crystal  space group  system  method  remark  result
ZrRh3Zn2  P-3m1  (10-10)-oriented surface, thickness t = 3.8 Å  r2SCAN  doubtful  density of states N(E) averaged over approximately EF ± 0.2 eV 0.730 states/eV per atom
TaNb2Rh3  P4/mmm  neutral O interstitial, 24-atom cell, from the pure elements  r2SCAN  -  formation enthalpy -2.57 eV
ScAlTa2O8  P2/m  Hg substituting for Al, 1 in 4  WC  -  net spin magnetisation per cell 1 μ_B; maximum site-projected spin moment 0.207 μ_B
Co3PdNi2  P3m1  -  PBEsol  -  min. optical phonon freq. at Γ (imag. as negative) 72.52 cm-1
Au4Ag2Li2Cd  C2/m  -  r2SCAN  -  calculated Eg 0.00 eV
Ta2Ni3  P4/nmm  vanadium atom occupying a Ta lattice site (10-fold site), substitution level 1/16  BEEF-vdW  -  density of states N(E) averaged over approximately EF ± 0.4 eV 0.554 states/eV per atom
rock-salt ScSe  -  Ta atom occupying a Sc lattice site (TaSc), substitution level 1/16  HSE06  doubtful  ΔE_sub 3.11 eV
Sr5Ca  P4/mmm  (101)-oriented surface, thickness t = 13.2 Å  r2SCAN  -  mean NN distance 4.077 angstrom; film thickness t from the outermost nuclear positions 12.04 angstrom; shortest interatomic contact 3.971 angstrom
Nb4GeSe8  C2/m  sheet, 1 layer  vdW-DF2  -  density of states N(E) averaged over approximately EF ± 0.2 eV 0.598 states/eV per atom
VMn2Zn  P4/mmm  (110)-oriented surface, thickness t = 8.2 Å  PBEsol  doubtful  WF 4.97 eV
LaCuCoP2  I-4m2  -  HSE06  -  calculated Eg 0.00 eV
TaNb2CrN2  P4/nmm  (100)-oriented surface, thickness t = 9.2 Å  r2SCAN  -  mean NN distance 2.086 angstrom; film thickness t from the outermost nuclear positions 8.186 angstrom; shortest interatomic contact 1.964 angstrom
MnFe4Al3  P4/mmm  -  r2SCAN  doubtful: it relaxed to a cell whose proportions differ from the given one's by over 8%  cell volume per atom 12.6 A^3/atom
In2Al3As4Sb  I-4m2  -  HSE06  -  calculated largest Eg near the Fermi energy 1.361 eV; calculated energy gap between occupied and unoccupied states 1.361 eV
Pd8In  -  thin (110)-oriented layer, around 12 Å thick, {100} surface in the parent cubic setting, substitutional Ni on the outermost Pd sites  PBEsol  -  mean NN distance 2.611 angstrom; height difference Δz between the highest and lowest atoms 9.296 angstrom; nearest-neighbour distance from a substitution site to the rest of the slab 2.525 angstrom
Sr2Pt8Sb5P7  P1  -  PET-OMat-S (machine-learned potential)  -  Hill shear modulus 48.43 GPa; Hill Young's modulus EH 127.2 GPa; frequency of the highest optical mode at Γ in the computed cell 365.8 cm-1; ΔE_mix vs. C2/c SrPt4Sb6 and C2/c SrPt4P6 63.30 meV/atom; Poisson's ratio (Voigt–Reuss–Hill average) 0.313; longitudinal sound velocity vl (polycrystalline) 4.353 km s⁻¹
MgInVCl6  P312  -  PET-OMat-S (machine-learned potential)  -  elastic stiffness constant C44 6.97 GPa; Poisson's ratio (Voigt–Reuss–Hill average) 0.305; longitudinal sound velocity vl (polycrystalline) 3.314 km s⁻¹; transverse acoustic velocity vT in polycrystalline form 1.754 km s⁻¹; elastic-constant Debye temperature TD 192.7 K
LaAuAgGe2  I-4m2  Ni atom occupying an Au lattice site (NiAu), 20% Ni substitution  PBEsol  -  density of states N(E) averaged over approximately EF ± 0.4 eV 0.312 states/eV per atom
ZnHg3Te4  Pmn2_1  -  SCAN0  -  calculated Eg 1.00 eV
Ta2WMoN4  P2/m  V substituting for Ta (site 2 of 2), 1 in 8  r2SCAN  -  density of states N(E) averaged over approximately EF ± 0.4 eV 0.400 states/eV per atom
Mg5In6Ga  Immm  -  TM  -  density of states N(E) averaged over approximately EF ± 0.4 eV 0.399 states/eV per atom
SbSeO  C2  two-dimensional (2D) nanosheet, layer count 4  PBEsol  -  E_vac − E_VBM 4.69 eV
TaNb4Cu4Si4  I4/m  neutral Cu vacancy defect (VCu), 26-atom supercell, elemental reference states  LDA  doubtful: it includes the strain energy of another functional's geometry  formation enthalpy 1.64 eV
Sc2HfIr2  P-3m1  -  r2SCAN+SOC  -  calculated Eg 0.00 eV
VRuCoSi3  R3m  -  rMS-RPBEl  -  density of states N(E) averaged over approximately EF ± 0.4 eV 0.571 states/eV per atom
Bi4Sb2Se4Te5  Cm  -  HSEsol  -  calculated Eg 0.55 eV
Sb2S2Te  R-3m  two-dimensional (2D) nanosheet, 1-layer-thick film  HSE06+D3  -  calculated direct gap Eg,dir 1.637 eV
TaWS3Se  Pm  two-dimensional (2D) nanosheet, layer count 2  HSE06+D3(BJ)  doubtful  WF 5.74 eV
2H-WTe2  P63/mmc  Zr substituting for W, 1 in 8  rVV10  -  calculated energy gap between occupied and unoccupied states 0.000 eV
RbScIn2Cl6  R3  Zn atom occupying an In lattice site (ZnIn) (site 2 of 2), substitution level 1/6  HSE06  -  calculated energy gap between occupied and unoccupied states 1.144 eV; net spin magnetisation per cell 1 μ_B; maximum site-projected spin moment 0.406 μ_B
Rb2PdH2  I4/mmm  (001)-oriented surface, thickness t = 6.3 Å  r2SCAN  -  electron affinity 0.39 eV
NbW3Se5Te3  Cm  neutral Te vacancy (site 3 of 3), 24-atom cell  rVV10  doubtful: it relaxed to a cell whose proportions differ from the given one's by over 8%  density of states N(E) averaged over approximately EF ± 0.4 eV 0.408 states/eV per atom